First-principles data

harmonic transition-state theory on RPBE//rev-vdW-DF2 predicts that NH₂N* dissociation to NH₂* + N* at the (10-11) surface of ruthenium has a log10 of the forward rate constant in s⁻¹ (200 °C) of 6.4, a log10 of the forward rate constant in s⁻¹ (300 °C) of 7.5, a log10 of the forward rate constant in s⁻¹ (400 °C) of 8.2 and a log10 of the backward rate constant in s⁻¹ (300 °C, per site at unit coverages) of -6.8. harmonic transition-state theory on r2SCAN+rVV10//rev-vdW-DF2 predicts that the elementary step Mo(cyclo[CCHCHCHCHCH])(ads) → Mo(ads) + cyclo[CCHCHCHCHCH](ads) on the Mo(110) surface (remark: the same calculation in rev-vdW-DF2 missed its lab check on barriers) has a log10 of the forward rate constant in s⁻¹ (200 °C) of 6.1, a log10 of the forward rate constant in s⁻¹ (300 °C) of 7.3, a log10 of the forward rate constant in s⁻¹ (400 °C) of 8.2 and a log10 of the backward rate constant in s⁻¹ (300 °C, per site at unit coverages) of 11.9.